Computed values

With LDA, we obtain for a stack of WS2, MoS2 and WS2 (bottom to top) in AbA CaC AbA stacking (sites lettered from the bottom, anions in capitals, strained to a common lattice) (remark: not checked against measurements; the LDA lacks long-range dispersion) an interlayer binding energy (per interface) of 12.36 meV/Å². With rev-vdW-DF2, we obtain for an R-type H-MoTe2 homobilayer undergoing interlayer translation from AbA BcB to AbA CaC registry (at -1% biaxial strain, sites lettered from the bottom, anions in capitals) (remark: not checked against measurements; sensitive to the choice of valence shells) an interlayer binding energy of 22.71 meV/Å², a sliding barrier of 21.26 meV per unit cell, a sliding barrier per area of 2.018 meV/Å² and a peak interlayer shear stress of 508 MPa. With optB86b-vdW, we obtain for R-stacked bilayer MoSe2 sliding from the AbA BcB to the AbA CaC configuration (at -4% biaxial strain, sites lettered from the bottom, anions in capitals) (remark: not checked against measurements; sensitive to the choice of valence shells) an interlayer binding energy of 25.33 meV/Å², a sliding barrier of 13.60 meV per unit cell, a sliding barrier per area of 1.573 meV/Å² and a peak interlayer shear stress of 437 MPa. With rev-vdW-DF2, we obtain for R-stacked bilayer WS2 sliding from the AbA BcB to the AbA CaC configuration (at +2% biaxial strain, sites lettered from the bottom, anions in capitals) (remark: not checked against measurements; sensitive to the choice of valence shells) an interlayer binding energy of 21.92 meV/Å², a sliding barrier of 16.56 meV per unit cell, a sliding barrier per area of 1.829 meV/Å² and a peak interlayer shear stress of 497 MPa. With r2SCAN+rVV10, we obtain for a 4-layer stack of MoSi2N4 in AbBcBbA BcCaCcB AbBcBbA BcCaCcB stacking (sites lettered from the bottom, anions in capitals) (remark: not checked against measurements) an interlayer binding energy (per interface) of 26.80 meV/Å², an electrostatic potential step (vacuum above minus below) of 130.2 mV and an out-of-plane 2D polarization (positive upward) of 1.153 pC/m. With LDA, we obtain for a bilayer of H-MoSTe (Te-Mo-S from the bottom) on WSe2 sliding from AbA BcB to AbA CaC stacking (sites lettered from the bottom, anions in capitals, strained to a common lattice) (remark: not checked against measurements; the LDA lacks long-range dispersion) an interlayer binding energy (in AbA CaC stacking) of 12.93 meV/Å². With rev-vdW-DF2, we obtain for a bilayer of α-In2Se3 (fourfold side up) on α-In2Se3 (fourfold side down) sliding from AbBcA BcAaB to AbBcA CaBbC stacking (sites lettered from the bottom, anions in capitals) (remark: not checked against measurements; sensitive to the choice of valence shells) an interlayer binding energy (in AbBcA BcAaB stacking) of 17.98 meV/Å² and a peak interlayer shear stress (out of AbBcA BcAaB stacking) of 458 MPa. With r2SCAN+rVV10, we obtain for a 5-layer stack of WSe2 in AbA CaC BcB CaC AbA stacking (sites lettered from the bottom, anions in capitals) (remark: not checked against measurements) an interlayer binding energy (per interface) of 21.88 meV/Å². With rev-vdW-DF2, we obtain for 1L-SnS2 on polar 1L-Ga2S3 (α-In2Se3 type) (1×1 on 1×1 cells, the polar layer strained to fit, the polar layer's dipole towards SnS2, which lies on its fourfold side) (remark: not checked against measurements) an interlayer binding energy of 16.46 meV/Å², an interlayer spacing between the facing atomic planes of 3.000 Å and an electrostatic potential step (vacuum above minus below) of 1.263 V. Calculations on a PtS2 monolayer on a polar single-layer CuInP2S6 substrate (√3×√3 on 1×1 cells, rotated by 30°, the polar layer strained to fit, the polar layer's dipole towards PtS2, which lies on its side with the Cu) with rev-vdW-DF2 (remark: not checked against measurements) yield an interlayer binding energy of 20.43 meV/Å², an interlayer spacing between the facing atomic planes of 2.480 Å and an electrostatic potential step (vacuum above minus below) of 0.480 V. Calculations on 1L-WSe2 on polar 1L-Ga2Se3 (α-In2Se3 type) (2×2 on √3×√3 cells, rotated by 30°, the polar layer strained to fit, the polar layer's dipole towards WSe2, which lies on its fourfold side) with rev-vdW-DF2 (remark: not checked against measurements) yield an interlayer binding energy of 15.49 meV/Å² and an interlayer spacing between the facing atomic planes of 3.480 Å. Calculations on 1L-InSe on polar 1L-Al2Te3 (α-In2Se3 type) (1×1 on 1×1 cells, the polar layer strained to fit, the polar layer's dipole towards InSe, which lies on its fourfold side) with optB86b-vdW (remark: not checked against measurements; rough, as the gap is nearly or fully closed) yield an interlayer binding energy of 19.33 meV/Å², an interlayer spacing between the facing atomic planes of 3.220 Å and an electrostatic potential step (vacuum above minus below) of 0.986 V. Calculations on monolayer PtSe2 on a polar monolayer of CuInP2Se6 (√3×√3 on 1×1 cells, rotated by 30°, the polar layer strained to fit, the polar layer's dipole away from PtSe2, which lies on its side without the Cu) with optB86b-vdW (remark: not checked against measurements) yield an interlayer binding energy of 22.34 meV/Å², an interlayer spacing between the facing atomic planes of 2.960 Å and an electrostatic potential step (vacuum above minus below) of -0.493 V. Calculations on monolayer H-MoTe2 on a polar monolayer of α-In2Se3 (2×2 on √3×√3 cells, rotated by 30°, the polar layer strained to fit, the polar layer's dipole towards H-MoTe2, which lies on its fourfold side) with r2SCAN+rVV10 (remark: not checked against measurements) yield an interlayer binding energy of 14.23 meV/Å², an interlayer spacing between the facing atomic planes of 3.680 Å and an electron transfer from the polar layer to H-MoTe2 of -1.57 ×10¹² cm⁻². Calculations on an antiparallel bilayer of GaSe sliding from AbbA BaaB to AbbA CbbC stacking (sites lettered from the bottom, anions in capitals) with r2SCAN+rVV10 (remark: not checked against measurements) yield an interlayer binding energy (in AbbA BaaB stacking) of 14.82 meV/Å², a sliding barrier (out of AbbA BaaB stacking) of 14.45 meV per unit cell, a sliding barrier per area (out of AbbA BaaB stacking) of 1.186 meV/Å² and a sliding barrier (out of AbbA CbbC stacking) of 12.42 meV per unit cell. With LDA, we obtain for a bilayer of α-In2Se3-type Ga2S3 (fourfold side up) on α-In2Se3-type Ga2S3 (fourfold side down) sliding from AbBcA BcAaB to AbBcA CaBbC stacking (sites lettered from the bottom, anions in capitals) (remark: not checked against measurements; the LDA lacks long-range dispersion) an interlayer binding energy (in AbBcA BcAaB stacking) of 9.60 meV/Å².